First-principles data

At the LAK on r²SCAN geometries level, an In atom (bonded to 5 O at 2.04 to 2.29 Å) in amorphous InGaZnO4 with a low mass density of 5.24 g cm⁻³ (defect-free, melt-quenched sample 3) (remark: such values missed their lab check, which had only other elements; a learned potential made the glass; the sign means little, as η is near 1) shows a quadrupole coupling C_Q of ¹¹⁵In of 143 MHz.